DFT results

| Formula | Space group | Case | Functional | Remark | Vacuum work function [eV] |
|---|---|---|---|---|---|
| Mg-Hf-Pt-Zn compound MgHf<sub>2</sub>Pt<sub>4</sub>Zn | R-3m | (10-10) face, 5.2 Å film | DFT-r2SCAN | - | 4.1 |
| TaNb<sub>4</sub>Si<sub>3</sub> (tantalum niobium silicide) | I4/mcm | (100) face, 10.0 Å film | DFT-PBEsol | - | 4.3 |
| YCo<sub>4</sub>Sn<sub>2</sub>Ge<sub>4</sub> (yttrium cobalt tin germanide) | I-42m | (001) face, 8.3 Å film | DFT-HSE06 | - | 4.9 |
| W-Co-Al compound WCo<sub>2</sub>Al | P4/mmm | (110) face, 7.6 Å film | DFT-HSE06 | - | 4.8 |
| Au-Cu compound AuCu<sub>4</sub> | I4/mmm | (110) face, 3.8 Å film | DFT-HSE06 | doubtful | 4.8 |
| Mg-Pd-Ag compound Mg<sub>4</sub>Pd<sub>2</sub>Ag<sub>3</sub> | P-3m1 | (10-10) face, 7.8 Å film | DFT-HSE06 | - | 3.9 |
| Hf<sub>5</sub>C<sub>4</sub>N | - | slab cut parallel to the (100) plane, about 11 Å thick ({310} on the underlying cubic axes) | DFT-PBEsol | - | 3.6 |
| Nb2RhCo | P4/mmm | (110) surface, 5.9 Å film | DFT-PBEsol | - | 4.4 |
| Ag<sub>2</sub>CrO<sub>2</sub> (silver chromium oxide) | P-3m1 | (10-10) face, 5.0 Å film | DFT-PBEsol | - | 4.6 |
| Sc-Zn-In compound ScZnIn<sub>2</sub> | - | slab cut parallel to the (001) plane, about 7 Å thick ({0001} on the underlying hexagonal axes), with Hg for the outermost In | DFT-HSE06 | doubtful | 3.9 |
| ScAuGa | P63/mmc | (11-20) surface, 6.6 Å film | DFT-PBEsol | - | 4.5 |
| Y4ZnAl3 | P4/mmm | (110) surface, 12.4 Å film | TM | - | 3.6 |
| YRhZn | - | (10-10) film, about 12 Å thick (on the ordered crystal's own axes) | optB88-vdW | - | 3.4 |
| La-Ir-Au compound La<sub>3</sub>IrAu | Cmcm | (110) face, 11.9 Å film | HSEsol | - | 2.8 |
| Mg-Sc-Ni compound MgScNi | P4/mmm | (110) face, 4.5 Å film | DFT-r2SCAN | - | 3.5 |
| SrLaSi4 | I-4m2 | (100) surface, 6.6 Å film | DFT-HSE06 | - | 3.4 |
| ZrCr<sub>6</sub>Ge<sub>6</sub> (zirconium chromium germanide) | P6/mmm | (10-11) face, 7.6 Å film | DFT-r2SCAN | doubtful | 4.5 |
| TiNb4 | C2/m | (001) surface, 8.3 Å film | DFT-HSE06 | - | 3.5 |
| Sc-Au compound ScAu<sub>3</sub> | Pmmn | (100) face, 9.6 Å film | DFT-HSE06 | - | 4.5 |
| V-Al compound V<sub>5</sub>Al<sub>3</sub> | I4/mmm | (100) face, 7.3 Å film | DFT-r2SCAN | - | 4.5 |
| La-Ir-Al compound LaIr<sub>2</sub>Al<sub>2</sub> | - | slab cut parallel to the (100) plane, about 8 Å thick (on the ordered crystal's own axes), with Cd for the outermost Al | DFT (LDA) | - | 4.3 |
| L12 ScRh<sub>3</sub> | - | (311) face, 7.0 Å film | vdW-DF2 | - | 4.6 |
| Sc4RhAu2Ag | R-3m | (10-10) surface, 5.4 Å film | r²SCAN+SOC | - | 3.4 |
| GdPtSi (gadolinium platinum silicide) | I4<sub>1</sub>md | (110) face, 7.2 Å film | DFT-HSE06 | - | 3.8 |
| Sc-Pd-Ga compound ScPd<sub>6</sub>Ga<sub>2</sub> | C2/m | (010) face, 6.7 Å film | DFT-r2SCAN | - | 4.4 |
| Ta-Ni-Al compound TaNi<sub>4</sub>Al<sub>5</sub> | P4/mmm | (110) face, 6.0 Å film | HSE12s | - | 4.7 |
| Ba<sub>2</sub>CuO<sub>3</sub> (barium copper oxide) | Immm | (100) face, 9.4 Å film | DFT-r2SCAN | - | 2.7 |
| Co<sub>6</sub>BSn<sub>2</sub> | Fm-3m | (111) face, 12.9 Å film | DFT-HSE06 | doubtful | 4.2 |
| Zr<sub>2</sub>TaS<sub>6</sub> (zirconium tantalum sulfide) | C2/m | two-dimensional (2D) nanosheet, 1 layer | HSE06+D3(BJ) | doubtful | 5.3 |
| Ir-In compound Ir<sub>2</sub>In<sub>5</sub> | C2/c | (001) face, 3.8 Å film | DFT (LDA) | - | 4.1 |
| TaPt<sub>2</sub>S<sub>3</sub>Se<sub>3</sub> | Cm | two-dimensional (2D) nanosheet, 1 layer | DFT (LDA) | doubtful | 4.9 |
| Cu-Al compound Cu<sub>8</sub>Al | I4/mmm | (110) face, 10.8 Å film | WC | - | 4.5 |